Simulation summary

Ge7Si (#115), at 3 GPa / r2SCAN meta-GGA / lattice constant a 3.943 Å / lattice constant c 11.13 Å / density 5.151 g/cm³ / mean distance to the nearest neighbour 2.407 Å / shortest distance from Ge to its first shell of neighbours 2.386 Å / longest distance from Ge to its first shell of neighbours 2.424 Å
HfTaSeTe3 (Pm), +2% biaxial strain in the (001) plane, other dimensions held / HSE06 hybrid DFT / density of states within about 0.2 eV of the Fermi level 0.362 states/eV per atom
BaAl2Hf2O8 (P-3) / LAK / formation energy -3.50 eV per atom
BiF3 (#63) / DD-RSH-CAM / calculated band gap 8.10 eV
N2Sc8Si3Sn (#38) / DFT (PBEsol) / density of states within about 0.4 eV of the Fermi level 0.640 states/eV per atom
Sr2AlNbO6 (Fm-3m) / AM05 (remark: doubtful) / hole mass (harmonic mean over directions) 1.138 m_e
Ni2Au3CuSn6 (P-31m), -0.5% biaxial strain in the (0001) plane / r2SCAN meta-GGA / volume 19.8 Å³ per atom
HfPt4Sb4Ti2 (#39) / OFR2 / mean electron effective mass 0.99 electron masses